{"formula": "RbBiCo2O6", "sg": "Cmcm", "case": "no spin", "xc": "r²SCAN+rVV10", "formation energy [eV per atom]": -1.34}
{"formula": "CuGaCl4", "sg": "P-42c", "xc": "DFT-r2SCAN", "theoretical VBM–CBM gap [eV]": 2.31}